PET-OMat-S (machine-learned potential) run on Bi2VAsO8 [I-4] (remark: without LO-TO splitting) finished: highest Γ-point phonon frequency = 774 cm-1